{"compound": "rhombohedral PaOI", "space_group": "R-3m, no. 166", "method": "r²SCAN+rVV10", "mean Bader basin volume (Pa) [Å³]": 21.2, "mean Bader basin volume (O) [Å³]": 11.8, "mean Bader basin volume (I) [Å³]": 40.9}
{"compound": "monoclinic Ag2CuCoF6", "space_group": "P21/c, no. 14", "method": "r²SCAN+U", "mean Bader basin volume (Ag) [Å³]": 17.9, "mean Bader basin volume (Cu) [Å³]": 8.5, "mean Bader basin volume (Co) [Å³]": 8.8, "mean Bader basin volume (F) [Å³]": 11.9}